When Cu3Zn5 [Cmmm] is calculated with r2SCAN, the ρ(300 K) is 4 μΩ·cm.
When Hf1 Li2 P2 [P-3m1] is calculated with BEEF-vdW, the density of states within about 0.2 eV of the Fermi energy is 0.068 states/eV per atom, the GH is 45.52 GPa, the Young's modulus (Voigt–Reuss–Hill average) is 113.1 GPa, the elastic constant C11 is 141.9 GPa, the elastic constant C12 is 46.94 GPa and the elastic constant C13 is 40.18 GPa.
When Ba2 S4 Si1 [Ama2] is calculated with PET-OMAD-S (machine-learned potential), the lowest ω_opt(Γ) (< 0 if imaginary) is 35.22 cm⁻¹.
We ran HSE06 on Cd1 Na2 Pb1 S2 Se2 [Fmm2] and found that its calculated min. direct gap is 1.303 eV.
We ran PBEsol on Cd3 Pb1 Se4 [Cm] and found that its E_form is -0.5 eV atom⁻¹.
When Ge4 Ni2 Ru1 [R-3m] is calculated with r²SCAN+rVV10, the density of states within about 0.2 eV of the Fermi energy is 0.483 states/eV per atom.
When B1 Pt2 [P63/mmc] is calculated with r2SCAN, the E_form is -0.2 eV atom⁻¹.
When CaIn2O4 [P21/m] is calculated with r2SCAN, the mean interatomic distance between indium and its 6 nearest neighbouring atoms is 2.186 Å.